According to HSE06, Ag₃Cd₃Ga₁₁Te₂₀ in R3, No. 146 has a theoretical smallest direct band-gap energy Eg,dir of 1.83 eV. At the HSE06 level, samarium disulfide (SmS₂) in C2/m, No. 12 (remark: 4f levels left out) shows a theoretical smallest direct band-gap energy Eg,dir of 3.02 eV. At the HSE06 level, CuAgAsP3 in P21 shows a theoretical smallest direct band-gap energy Eg,dir of 1.42 eV. According to HSE06, InSnAsSe in R3m, No. 160 has a theoretical smallest direct band-gap energy Eg,dir of 1.13 eV and a D_calc of 5.09 g/cm³.